1. Ge3Si5 (Amm2, No. 38): r2SCAN meta-GGA mh* (harmonic average over directions) 0.179 mₑ
2. HfTiS4 (P-4m2): revPBE mh* (harmonic average over directions) 0.296 mₑ